rs-GaN with 4.17 cation% Zn and 2.08 cation% Nb, 0 GPa, Ga45Zn2NbN48 quasirandom supercell, single configuration by DFT-r2SCAN (remark: not checked against measurements) => lattice constant a 4.231 Å
wurtzite GaN doped with 16.7% In on the cation sites, (0001) film, +3% biaxial strain, one Ga40In8N48 SQS by DFT-r2SCAN (remark: not checked against measurements) => lattice constant a 3.341 Å, lattice constant c 5.187 Å
wurtzite Al0.75Sc0.25N with In on 4.17% of the cation sites, stress-free, one quasi-random Al34Sc12In2N48 cell by r2SCAN+rVV10 (remark: not checked against measurements) => lattice constant a 3.233 Å, lattice constant c 5.043 Å
rutile TiO2 with 2 Ga for Ti and 1 O vacancy in 8 formula units, lowest arrangement found, (101) film clamped to the lattice of MoO2, space group P1, the ideal rutile cell's axes by r2SCAN+rVV10 (remark: not checked against measurements; for one orientation of the dopants) => lattice constant a 4.610 Å, lattice constant b 4.849 Å, lattice constant c 2.941 Å, volume per formula unit 32.81 Å³, largest deviation of a cell angle from 90° 2.6 degrees
Ca- and W-codoped o-ZrO2 (Pca2₁), Ca at 6.25% and W at 6.25% of the cation sublattice, 0 GPa, Zr28Ca2W2O64 quasirandom supercell, single configuration by DFT-PBEsol (remark: not checked against measurements) => lattice constant a 5.258 Å, lattice constant b 5.057 Å, lattice constant c 5.082 Å
ZrO2 (polar orthorhombic Pca2₁) doped with Gd on 6.25% of the cation sublattice and charge-balanced by vacancies on 1.56% of O sites, (001) film, -3% biaxial strain, one Zr30Gd2O63 SQS by DFT-r2SCAN (remark: not checked against measurements) => lattice constant a 5.133 Å, lattice constant b 4.946 Å, lattice constant c 5.243 Å
polar orthorhombic (Pca21) HfO2, (011) film at -2% biaxial strain by DFT (LDA) (remark: not checked against measurements) => lattice constant a 5.079 Å, lattice constant b 4.984 Å, lattice constant c 4.988 Å
planar-constrained hexagonal h-AlN with 25% of the cations replaced by Zn and 25% by Ti, 0 GPa, Al24Zn12Ti12N48 quasirandom supercell, single configuration by DFT-PBEsol (remark: not checked against measurements) => lattice constant a 3.374 Å, lattice constant c 4.271 Å
ScRu2 (P63/mmc) by RPBE => lattice constant a 5.166 Å, lattice constant c 8.6723 Å [measured: a = 5.195, c = 8.525 Å (MgZn2 type (C14))]
vanadium nitride (VN) (P-6m2) by DFT-r2SCAN => lattice constant a 2.728 Å, lattice constant c 2.633 Å
hexagonal niobium disilicide by DFT-PBEsol => lattice constant a 4.7688 Å, lattice constant c 6.5731 Å [measured: a = 4.785, c = 6.576 Å (CrSi2 type (C40), X-ray diffraction)]
8-formula-unit SrTiO3 perovskite supercell with 7 Zr substituted for Ti, unstressed P-1 structure, one quasi-random configuration, a ≤ b ≤ c in pseudocubic notation by DFT (LDA) (remark: not checked against measurements) => lattice constant a 4.025 Å, lattice constant b 4.032 Å, lattice constant c 4.036 Å, volume per formula unit 65.51 Å³, mean bond angle at the anions that join octahedra 155.7 degrees, largest deviation of a cell angle from 90° 0.4 degrees